## Ca2GaSbO6 (P21/c)
r²SCAN results
main component V_zz of the EFG tensor at Ca: -2.43 ×10²¹ V/m²
EFG asymmetry (Ca): 0.28
magnitude of the Ca quadrupole coupling constant: 2.40 MHz
Ca NQR frequency ν_NQR (highest line): 0.510 MHz
main component V_zz of the EFG tensor at Ga: -0.63 ×10²¹ V/m²
EFG asymmetry (Ga): 0.32

## monoclinic BaInRh (No. 14)
r²SCAN results
main component V_zz of the EFG tensor at In: -22.8 ×10²¹ V/m²
EFG asymmetry (In): 0.47
magnitude of the In quadrupole coupling constant: 426 MHz
In NQR frequency ν_NQR (highest line): 69.7 MHz

## orthorhombic Ir₃La₄Ni (No. 25)
r²SCAN results
main component V_zz of the EFG tensor at Ni: 3.87 ×10²¹ V/m²
EFG asymmetry (Ni): 0.07
magnitude of the Ni quadrupole coupling constant: 15.1 MHz
Ni NQR frequency ν_NQR (highest line): 7.58 MHz

## monoclinic GePbTe₃Tl (No. 11)
r2SCAN+rVV10 results
main component V_zz of the EFG tensor at Tl: 14.1 ×10²¹ V/m²
EFG asymmetry (Tl): 0.27
main component V_zz of the EFG tensor at Pb: -13.0 ×10²¹ V/m²
EFG asymmetry (Pb): 0.20
main component V_zz of the EFG tensor at Ge: -6.73 ×10²¹ V/m²
EFG asymmetry (Ge): 0.24

## hexagonal Au₂BaLaSb₂ (No. 194)
r2SCAN+rVV10 results
main component V_zz of the EFG tensor at Ba: 0.22 ×10²¹ V/m²
EFG asymmetry (Ba): 0.00
magnitude of the Ba quadrupole coupling constant: 1.27 MHz
Ba NQR frequency ν_NQR (highest line): 0.636 MHz
main component V_zz of the EFG tensor at La: 4.80 ×10²¹ V/m²
EFG asymmetry (La): 0.00

## rhombohedral AgB₃F₁₂ (No. 161)
r²SCAN results
main component V_zz of the EFG tensor at Ag: 3.03 ×10²¹ V/m²
EFG asymmetry (Ag): 0.00
main component V_zz of the EFG tensor at B: -1.30 ×10²¹ V/m²
EFG asymmetry (B): 0.70
magnitude of the B quadrupole coupling constant: 1.28 MHz
B NQR frequency ν_NQR (highest line): 0.688 MHz

## orthorhombic AlRhZr (No. 62)
r²SCAN results
main component V_zz of the EFG tensor at Al: -1.38 ×10²¹ V/m²
EFG asymmetry (Al): 0.79
magnitude of the Al quadrupole coupling constant: 4.90 MHz
Al NQR frequency ν_NQR (highest line): 1.34 MHz

## Lu2NiSn6 (Cmmm)
r²SCAN results
main component V_zz of the EFG tensor at Lu: 1.64 ×10²¹ V/m²
EFG asymmetry (Lu): 0.06
magnitude of the Lu quadrupole coupling constant: 139 MHz
Lu NQR frequency ν_NQR (highest line): 29.7 MHz
main component V_zz of the EFG tensor at Ni: -2.11 ×10²¹ V/m²
EFG asymmetry (Ni): 0.02

## monoclinic CrF₆SnZn (No. 9)
r2SCAN+U results
main component V_zz of the EFG tensor at Zn: 5.78 ×10²¹ V/m²
EFG asymmetry (Zn): 0.16
magnitude of the Zn quadrupole coupling constant: 17.1 MHz
Zn NQR frequency ν_NQR (highest line): 5.09 MHz
main component V_zz of the EFG tensor at Cr: -1.07 ×10²¹ V/m²
EFG asymmetry (Cr): 0.37

## SrFe2OS2 (Pmmn)
r²SCAN results
main component V_zz of the EFG tensor at O: 3.28 ×10²¹ V/m²
EFG asymmetry (O): 0.72
magnitude of the O quadrupole coupling constant: 2.03 MHz
O NQR frequency ν_NQR (highest line): 0.563 MHz
main component V_zz of the EFG tensor at S: -3.43 ×10²¹ V/m²
EFG asymmetry (S): 0.59

## monoclinic O₃Rb₃Tl (No. 14)
r²SCAN results
main component V_zz of the EFG tensor at Tl: 33.2 ×10²¹ V/m²
EFG asymmetry (Tl): 0.47

## CoGa2TiO6 (R3)
r2SCAN+U results
main component V_zz of the EFG tensor at Co: 9.75 ×10²¹ V/m²
EFG asymmetry (Co): 0.00
magnitude of the Co quadrupole coupling constant: 99.1 MHz
Co NQR frequency ν_NQR (highest line): 21.2 MHz
main component V_zz of the EFG tensor at Ti: 2.77 ×10²¹ V/m²
EFG asymmetry (Ti): 0.00

## monoclinic CsORbSSeSi (No. 12)
r2SCAN+rVV10 results
main component V_zz of the EFG tensor at Cs: 8.22 ×10²¹ V/m²
EFG asymmetry (Cs): 0.88
magnitude of the Cs quadrupole coupling constant: 0.681 MHz
Cs NQR frequency ν_NQR (highest line): 0.134 MHz
main component V_zz of the EFG tensor at Rb: 4.13 ×10²¹ V/m²
EFG asymmetry (Rb): 0.06

## orthorhombic AlIrLaZn₂ (No. 44)
r²SCAN results
main component V_zz of the EFG tensor at La: 10.6 ×10²¹ V/m²
EFG asymmetry (La): 0.28
magnitude of the La quadrupole coupling constant: 52.7 MHz
La NQR frequency ν_NQR (highest line): 11.2 MHz
main component V_zz of the EFG tensor at Al: 2.27 ×10²¹ V/m²
EFG asymmetry (Al): 0.17

## tetragonal Ir₃Sc₂Zr (No. 123)
r²SCAN results
main component V_zz of the EFG tensor at Sc: -1.02 ×10²¹ V/m²
EFG asymmetry (Sc): 0.00
magnitude of the Sc quadrupole coupling constant: 5.44 MHz
Sc NQR frequency ν_NQR (highest line): 1.17 MHz
main component V_zz of the EFG tensor at Zr: -1.98 ×10²¹ V/m²
EFG asymmetry (Zr): 0.00

## tetragonal Cu₂GeLa₅ (No. 140)
r²SCAN results
main component V_zz of the EFG tensor at Cu: -3.89 ×10²¹ V/m²
EFG asymmetry (Cu): 0.41
magnitude of the Cu quadrupole coupling constant: 20.7 MHz
Cu NQR frequency ν_NQR (highest line): 10.6 MHz
main component V_zz of the EFG tensor at Ge: -5.64 ×10²¹ V/m²
EFG asymmetry (Ge): 0.00